monoclinic Hg2WO4 [P2_1/c, No. 14] by r2SCAN with independent particles and HSE06's gap, at 589 nm => birefringence at 589 nm, if that lies below the direct gap 0.249, refractive index at 589 nm, if that lies below the direct gap 2.14
trigonal Mg2AsI6Br [P-3, No. 147] by r2SCAN with independent particles and HSE06's gap, at 589 nm => birefringence at 589 nm, if that lies below the direct gap 0.160, refractive index at 589 nm, if that lies below the direct gap 2.02
tetragonal LaTcO5 [I4_1/amd, No. 141] by r2SCAN with independent particles and HSE06's gap, at 589 nm => birefringence at 589 nm, if that lies below the direct gap 0.159, refractive index at 589 nm, if that lies below the direct gap 2.20
trigonal Mg3P2 [P-3m1, No. 164] by r2SCAN with independent particles and G0W0's gap, at 589 nm => birefringence at 589 nm, if that lies below the direct gap 0.149, refractive index at 589 nm, if that lies below the direct gap 3.00
triclinic LaSn3NbW3O16 [P1, No. 1] by r2SCAN with independent particles and HSE06's gap, at 589 nm => birefringence at 589 nm, if that lies below the direct gap 0.118, refractive index at 589 nm, if that lies below the direct gap 2.24
LiLaInNbN4 [I-4] by r2SCAN with independent particles and HSE06's gap, at 589 nm => birefringence at 589 nm, if that lies below the direct gap 0.169, refractive index at 589 nm, if that lies below the direct gap 2.71
Ba2ZrSbO6 [R3] by r2SCAN with independent particles and HSE06's gap, at 589 nm => birefringence at 589 nm, if that lies below the direct gap 0.047, refractive index at 589 nm, if that lies below the direct gap 2.22
Mg2Cd3Se5 [I-4m2] by r2SCAN with independent particles and G0W0's gap, at 589 nm => birefringence at 589 nm, if that lies below the direct gap 0.004, refractive index at 589 nm, if that lies below the direct gap 2.37
orthorhombic LiLuTiO4 [Pnma, No. 62] by an independent-particle absorption spectrum (r2SCAN, shifted to HSE06's gap) => birefringence at 589 nm, if that lies below the direct gap 0.129, refractive index at 589 nm, if that lies below the direct gap 2.15, calculated height of the onset of absorption above the band gap 0.21 eV, birefringence at 589 nm 0.129, refractive index at 589 nm 2.15
Be2Si6H11 [P-1] by r2SCAN with independent particles and HSE06's gap, at 589 nm => birefringence at 589 nm, if that lies below the direct gap 0.555, refractive index at 589 nm, if that lies below the direct gap 2.11
Cs3MgTiBr9 [P6322] by r2SCAN with independent particles and HSE06's gap, at 589 nm => birefringence at 589 nm, if that lies below the direct gap 0.022, refractive index at 589 nm, if that lies below the direct gap 2.01
BaIn2O4 [P21/c] by r2SCAN+rVV10 with independent particles and HSE06's gap, at 589 nm => birefringence at 589 nm, if that lies below the direct gap 0.016, refractive index at 589 nm, if that lies below the direct gap 2.07
triclinic Mg2Zn5Al2O14H14Br4Cl2F4 [P-1, No. 2] by r2SCAN+rVV10 with independent particles and HSE06's gap, at 589 nm => birefringence at 589 nm, if that lies below the direct gap 0.845
triclinic Zn7Al2(Br2)2(OH)14Cl2F4 [P-1, No. 2] by r2SCAN+rVV10 with independent particles and HSE06's gap, at 589 nm => birefringence at 589 nm, if that lies below the direct gap 0.948
orthorhombic La2ZnO4 [Pnma, No. 62] by r2SCAN with independent particles and HSE06's gap, at 589 nm => birefringence at 589 nm, if that lies below the direct gap 0.025, refractive index at 589 nm, if that lies below the direct gap 1.95
triclinic Zn5O8H8Br6 [P-1, No. 2] by r2SCAN+rVV10 with independent particles and HSE06's gap, at 589 nm => birefringence at 589 nm, if that lies below the direct gap 2.245, refractive index at 589 nm, if that lies below the direct gap 2.70
rhombohedral ordered LiTa0.5Nb0.5O3 [R3, No. 146] by r2SCAN with independent particles and HSE06's gap, at 589 nm => birefringence at 589 nm, if that lies below the direct gap 0.059, refractive index at 589 nm, if that lies below the direct gap 2.17
cubic Tl12GeO4(TeO3)4 [I-43m, No. 217] by r2SCAN with independent particles and HSE06's gap, at 589 nm => birefringence at 589 nm, if that lies below the direct gap 0.000, refractive index at 589 nm, if that lies below the direct gap 2.36
LaMgZnNbN4 [P1] by r2SCAN with independent particles and HSE06's gap, at 589 nm => birefringence at 589 nm, if that lies below the direct gap 0.035, refractive index at 589 nm, if that lies below the direct gap 2.64
WSe2 [P63/mmc] by r2SCAN with independent particles and HSE06's gap, at 589 nm => birefringence at 589 nm, if that lies below the direct gap 1.129, refractive index at 589 nm, if that lies below the direct gap 4.30
orthorhombic ZnSnO2 [Pbca, No. 61] by r2SCAN with independent particles and HSE06's gap, at 589 nm => birefringence at 589 nm, if that lies below the direct gap 0.027, refractive index at 589 nm, if that lies below the direct gap 2.26
rhombohedral ordered TlTa0.5Nb0.5O3 [R3, No. 146] by r2SCAN with independent particles and HSE06's gap, at 589 nm => birefringence at 589 nm, if that lies below the direct gap 0.034, refractive index at 589 nm, if that lies below the direct gap 2.04
rhombohedral Ba3Lu4O9 [R32, No. 155] by r2SCAN with independent particles and HSE06's gap, at 589 nm => birefringence at 589 nm, if that lies below the direct gap 0.041, refractive index at 589 nm, if that lies below the direct gap 2.00
monoclinic Ga2Ti6O13 [C2/m, No. 12] by r2SCAN with independent particles and HSE06's gap, at 589 nm => birefringence at 589 nm, if that lies below the direct gap 0.055, refractive index at 589 nm, if that lies below the direct gap 2.44